Simulation summary

DFT (PBEsol) run on orthorhombic AlPt₄Sc₂Ge (Amm2), (010)-oriented surface, 5.3 Å thick film finished: mean density of states in a window of roughly ±0.2 eV centred on E_F = 0.571 states/eV per atom
hybrid DFT (HSE06) run on orthorhombic Pt₂Hf₃Sc (Pmc2₁), (010)-oriented surface, 8.1 Å thick film finished: mean density of states in a window of roughly ±0.2 eV centred on E_F = 0.701 states/eV per atom
DFT (r2SCAN) run on tetragonal HgNaRb₂F₆ (I4/m) finished: mean density of states in a window of roughly ±0.2 eV centred on E_F = 0.788 states/eV per atom
HSEsol run on Mg2Zn2Al (P4/mbm), (100) surface, 9.9 Å film finished: mean density of states in a window of roughly ±0.2 eV centred on E_F = 0.351 states/eV per atom
HISS run on hexagonal Al₃ZnCa₃Ge₂ (P6̄2m) finished: mean density of states in a window of roughly ±0.2 eV centred on E_F = 0.247 states/eV per atom
r2SCAN+SOC run on orthorhombic AlTa₃ (Cmcm), (001)-oriented surface, 9.3 Å thick film finished: mean density of states in a window of roughly ±0.2 eV centred on E_F = 0.744 states/eV per atom
DFT (r2SCAN) run on Hf2PdAu3 (P4mm), (110) surface, 7.4 Å film finished: mean density of states in a window of roughly ±0.2 eV centred on E_F = 0.521 states/eV per atom
r2SCAN+SOC run on rhombohedral ordered InP₀.₈As₀.₂ (R3̄m), (112̄0)-oriented surface, 7.7 Å thick film (remark: doubtful) finished: mean density of states in a window of roughly ±0.2 eV centred on E_F = 0.291 states/eV per atom
hybrid DFT (HSE06) run on orthorhombic Pd₅Rh (Cmmm), (010)-oriented surface, 11.6 Å thick film finished: mean density of states in a window of roughly ±0.2 eV centred on E_F = 0.981 states/eV per atom
vdW-DF3-opt2 run on SnSc₂N, slab cut parallel to the (112̄0) plane, ~10 Å thick, indexed on the ordered crystal's axes finished: mean density of states in a window of roughly ±0.2 eV centred on E_F = 0.504 states/eV per atom
hybrid DFT (HSE06) run on tetragonal Sc₂S (P4/nmm), (101)-oriented surface, 10.1 Å thick film finished: mean density of states in a window of roughly ±0.2 eV centred on E_F = 0.648 states/eV per atom
DFT (PBEsol) run on tetragonal PdCo₂Fe₃ (P4/mmm), (110)-oriented surface, 5.8 Å thick film finished: mean density of states in a window of roughly ±0.2 eV centred on E_F = 0.875 states/eV per atom, maximum site-projected spin moment = 2.984 μ_B